Computed values

- rhombohedral BTO [R3m], C substitutional on Ti (C_Ti): DFT-r2SCAN Bader charge of the C atom in charge state +4 2.26 e, Bader charge of the C atom in charge state 0 2.29 e
- C on O's site in a stack of orthorhombic Hf0.5Zr0.5O2 between W(001) electrodes with 6.0 more O per nm², in the electrode's outer plane at interface 1, at a site bonded to 1 W + 2 Zr, 7.5×10¹³ per cm²: DFT-HSE06 (remark: one site in one model; the defect moves or rebonds away from this site) net Bader charge of the C atom -1.47 e
- InN(10-10) surface without adsorbates, neutral C atom on N's site, 1.61 nm² cell: r2SCAN+rVV10 Bader charge of the C atom (in the top atomic layer) -1.13 e, Bader charge of the C atom (in the second atomic layer) -1.38 e, Bader charge of the C atom (in the third atomic layer) -1.37 e, Bader charge of the C atom (in the fourth atomic layer) -1.40 e, Bader charge of the C atom (in the sixth atomic layer) -1.37 e
- rhombohedral yttrium oxyfluoride, C substitutional on O (C_O): DFT-r2SCAN Bader charge of the C atom in charge state -2 -2.10 e